formula & symmetry & case & measured & method & remark & result \\
\hline
MgCdZn4O6 & P3 & under biaxial strain of -1.5% in the (0001) plane & - & hybrid DFT (HSE06) & - & calculated smallest direct gap 2.543 eV; energy relative to the unstrained cell 3.861 meV/atom; mean in-plane stress, positive in tension -3.170 GPa \\
BaSb3 & P21/c & -3.6% biaxial strain parallel to (001), zero out-of-plane strain & - & PBEsol+D3 & - & calculated smallest direct gap 0.620 eV \\
Mg2Si & Fm-3m & +1.6% uniaxial strain along [111] & unstrained Mg2Si (fluorite, Fm-3m): smallest direct gap 2.1 eV (Γ15 to Γ1 transition, from optical spectra) & GW (G₀W₀@PBE) & - & calculated smallest direct gap 2.246 eV \\
ordered In0.5Ga0.5As & P3m1 & - & In0.5Ga0.5As (alloy, F-43m): band gap 0.75 eV & PBEsol0 & - & calculated smallest direct gap 1.088 eV \\
Fr3YLu2S6 & C2/m & - & - & DD-r2SCANH & - & calculated smallest direct gap 4.075 eV \\
monoclinic barium bismuthate & C2/m & under an applied pressure of 3 GPa & - & hybrid DFT (HSE06) & - & calculated smallest direct gap 2.071 eV \\
MgHgS2 & Pmc21 & - & - & hybrid DFT (HSE06) & - & calculated smallest direct gap 2.221 eV \\
SbSe2 & C2/m & under biaxial strain of +3% in the (001) plane & - & PBEsol+D3(BJ) & - & calculated smallest direct gap 0.875 eV \\
AgAl3Bi2Se2 & P-4m2 & - & - & sX-LDA & doubtful: the gap is so narrow that the bands may be crossed or inverted & calculated smallest direct gap 0.026 eV \\
Pb2MgSe3 & Immm & - & - & SCAN+rVV10 & - & calculated smallest direct gap 1.387 eV \\
C6H14N4O4Te2 & P-1 & under an applied pressure of 1 GPa & - & DFT (LDA) & - & calculated smallest direct gap 1.446 eV \\
K2TaNbO6 & Cm & ε_[001] = +2%, uniaxial & - & DD-r2SCANH & - & calculated smallest direct gap 4.800 eV \\
Al6Se5S & P3m1 & +3% biaxial strain in the (0001) plane, other dimensions held & - & HSE06+D3 & - & calculated smallest direct gap 2.520 eV; hole mass (harmonic mean over directions) 0.642 m_e; energy relative to the unstrained cell 15.89 meV/atom; mean in-plane stress, positive in tension 3.328 GPa \\
La2Zr2SiO9 & C2/m & - & - & evGW@r2SCAN & - & calculated smallest direct gap 6.795 eV \\
orthorhombic antimony trisulfide & - & - & smallest direct gap 1.72 eV (single crystal, optical absorption) & sX-LDA & - & calculated smallest direct gap 1.603 eV \\
C16H24B2P2 & P-1 & - & - & HSE06+D3(BJ) & - & calculated smallest direct gap 5.069 eV \\